Computed values

Calculations on MgZnO2 in Cm with MACE-MPA-0 (machine-learned potential) yield a volume of 12.3 A^3/atom.